We ran SevenNet-l3i5 (machine-learned potential) on tetragonal YGaAl₂N₄ [P4̄2m, tetragonal] (remark: without LO-TO splitting) and found that its ω_max(Γ) is 696 cm-1.
We ran MACE-MPA-0 (machine-learned potential) on orthorhombic K₂TaNbS₆ [Pmm2, orthorhombic] (remark: without LO-TO splitting) and found that its ω_max(Γ) is 444 cm-1.
When cubic Y₄PTe₃ [Pm3̄m, cubic] is calculated with PET-MAD-S 1.6 (machine-learned potential) (remark: without LO-TO splitting), the ω_max(Γ) is 188 cm-1.
When rhombohedral Al₅P₃As₂ [R3m, rhombohedral] (-1% strain applied along the [0001] axis) is calculated with MACE-MPA-0 (machine-learned potential) (remark: without LO-TO splitting), the ω_max(Γ) is 438 cm-1.